Formula & Space group & Case & Theory & Remark & Formation energy [eV] \\
\hline
ZrRhAl2 & P4/mmm & neutral Zr interstitial, 32-atom cell, from the pure elements & DFT (r2SCAN) & - & 4.61 \\
Y₁₀Sn₃As₃ & P6̄2m & neutral As on the Sn site, 32-atom cell, from the pure elements & SOGGA11 & doubtful: it includes the strain energy of another functional's geometry & -1.16 \\
BaLaNO & R3m & neutral interstitial Li atom, 28-atom cell, from the pure elements & SevenNet-0 (machine-learned potential) & - & 0.96 \\
CdSbO₃ & R3 & neutral vacant Sb site (site 1 of 2), 30-atom cell, from the pure elements & SevenNet-l3i5 (machine-learned potential) & - & 1.85 \\
K₄GaBr₅ & I4 & neutral vacant Br site (5-fold site), 30-atom cell, from the pure elements & SCAN+rVV10 & doubtful: it includes the strain energy of another functional's geometry & 3.96 \\
Mg3Ag12Al & P4/mmm & neutral Al interstitial, 32-atom cell, from the pure elements & DFT (PBEsol) & doubtful & 2.33 \\
BaAl₂Ti₂O₈ & P3̄ & neutral vacant O site (3-fold site), 26-atom cell, from the pure elements & MACE-MPA-0 (machine-learned potential) & - & 6.28 \\
In₃Ga₂P₅ & Imm2 & neutral Ga on the P site (site 1 of 3), 30-atom cell, from the pure elements & DFT (PBEsol) & - & 2.26 \\
LuIr₃B₂ & P6/mmm & neutral vacant Lu site, 36-atom cell, from the pure elements & MS-PBEl & doubtful: it includes the strain energy of another functional's geometry & 4.27 \\
Mg₂ScSbO₆ & R3 & neutral vacant Sb site, 40-atom cell, from the pure elements & DFT (LDA) & doubtful: it includes the strain energy of another functional's geometry & 13.13 \\
Al₅NP₄ & I4̄ & neutral vacant Al site (next to 1 N), 30-atom cell, from the pure elements & MACE-MPA-0+D3(BJ) (machine-learned potential) & - & 3.93 \\
Sc₄Al₃N₇ & C2/m & neutral vacant Al site (site 1 of 2), 42-atom cell, from the pure elements & MACE-MPA-0 (machine-learned potential) & - & 5.68 \\
Ba₈La & I4/mmm & neutral vacant Ba site (next to 10 Ba and 2 La), 27-atom cell, La-rich & DFT (r2SCAN) & - & 0.93 \\
Mg3ZnSn2O8 & Imm2 & neutral Sn interstitial, 28-atom cell, from the pure elements & DFT (PBEsol) & - & 5.76 \\
In6GaSb7 & P1 & neutral Ga-on-Sb antisite (site 7 of 7), 28-atom cell, from the pure elements & hybrid DFT (HSE06) & doubtful: it includes the strain energy of another functional's geometry & 1.82 \\
ZrTa₃C₄ & Pmmm & neutral vacant Ta site (site 2 of 2), 32-atom cell, from the pure elements & rev-vdW-DF2 & doubtful: it includes the strain energy of another functional's geometry & 5.30 \\
Zn3STe2 & P63mc & neutral S-on-Te antisite (site 1 of 2), 36-atom cell, from the pure elements & r2SCAN+D4 & doubtful: it includes the strain energy of another functional's geometry & -0.73 \\
HgZn3STe3 & P3m1 & neutral Hg-on-Zn antisite (next to 3 S and 1 Te), 32-atom cell, from the pure elements & r2SCAN+SOC & doubtful: it includes the strain energy of another functional's geometry & 0.67 \\
Hf7C3 & R-3m & neutral C vacancy (site 2 of 2), 30-atom cell, Hf-rich & hybrid DFT (HSE06) & doubtful: it includes the strain energy of another functional's geometry & 0.37 \\
Ta₂NbN₃ & P6₃/mmc & neutral interstitial B atom, 48-atom cell, from the pure elements & DFT (PBEsol) & - & 2.97 \\
HSbS₂ & P1̄ & neutral vacant S site (next to 1 Sb), 32-atom cell, from the pure elements & rVV10 & - & 1.28 \\
MgPt2Ga & P63/mmc & neutral Pt interstitial, 32-atom cell, from the pure elements & hybrid DFT (HSE06) & doubtful: it includes the strain energy of another functional's geometry & -1.21 \\
Ba2PbB6O12 & R-3 & neutral Ba vacancy, 42-atom cell, from the pure elements & SevenNet-l3i5 (machine-learned potential) & - & 7.86 \\
Cu₇Al & Fm3̄m & neutral interstitial H atom, 32-atom cell, Al-rich & hybrid DFT (HSE06) & doubtful: it includes the strain energy of another functional's geometry & 0.44 \\